Q: What does harmonic transition-state theory on RPBE//rev-vdW-DF2 give for CH₂C(C)CH* + O* → CH₂C(C)C* + OH* on Ru(0001)?
A: The log10 of the forward rate constant in s⁻¹ (200 °C, per site at unit coverages) is -5.8, the log10 of the forward rate constant in s⁻¹ (300 °C, per site at unit coverages) is -2.4, the log10 of the forward rate constant in s⁻¹ (400 °C, per site at unit coverages) is 0.0 and the log10 of the backward rate constant in s⁻¹ (300 °C, per site at unit coverages) is 5.6.